With N12, we obtain for As1 Li1 Sn1 (space group R-3m) a Voigt–Reuss–Hill shear modulus of 25.13 GPa, an aggregate Young's modulus Y (VRH) of 61.98 GPa, a C11 of 80.17 GPa, a C12 of 33.19 GPa and a C13 of 21.43 GPa.
With MACE-MPA-0 (machine-learned potential), we obtain for Cu1 Pd2 Pt3 (space group P-3m1) a Voigt–Reuss–Hill shear modulus of 64.50 GPa, an aggregate Young's modulus Y (VRH) of 174.8 GPa, a C11 of 330.9 GPa, a C12 of 164.5 GPa, a C13 of 132.7 GPa and a C33 of 300.0 GPa.